Simulation summary

Calculations on a neutral Cu vacancy (site 1 of 3) in Ba2Cu4GeSb3 in P-4m2 (30-atom cell, from the pure elements) with PBEsol yield an energy of formation of 0.37 eV. With LDA, we obtain for SrMgPd2Ga in I-4m2 a DOS within ~0.4 eV of EF of 0.456 states/eV per atom.